Simulation summary

## O-site N in amorphous Ga-Zn mixed oxide ([Ga]:[Zn] = 5:1), at an O site originally bonded to Ga at 1.82 Å, Ga at 1.84 Å, Ga at 1.95 Å, Fermi level at the conduction band minimum, against ½N2 and ½O2
DD-PBE0 results
remark: a learned potential made the glass; not checked against measurements, and a related check on crystals missed; one site in one model; may include the glass's own relaxation; includes a lasting rearrangement of the glass
defect formation energy, q = +1: 5.61 eV